Within r2SCAN+rVV10, the band of the O-O stretch of OH bonded to Hf and O (one mode per cell) at the reacting site after the step O-HfCl3* + H2O2 → O-HfCl2(OOH)* + HCl (earlier: HfCl4 binds at O-H and loses Cl as HCl) on hydroxylated α-cristobalite SiO2(101) (single silanols, 4.9 OH/nm²) (1.6 nm² cell) (remark: the product may have lower forms) is found to have an avg. bond length (stretching bonds) of 1.483 Å and a Cartesian harmonic force constant k coupling the two atoms along their bond of 21.4 eV/Å².